monoclinic La₄PTe₂O (space group P2/m, monoclinic) by r2SCAN meta-GGA → mean distance between the oxygen site and the 6 closest atoms 2.760 Å
monoclinic Mg₆O₅Se (space group C2/m, monoclinic) by HSE06 hybrid DFT → mean distance between the oxygen site and the 6 closest atoms 2.201 Å
monoclinic Li₂UO₃ (space group C2/m, monoclinic) by GGA-PBEsol → mean distance between the oxygen site and the 6 closest atoms 2.256 Å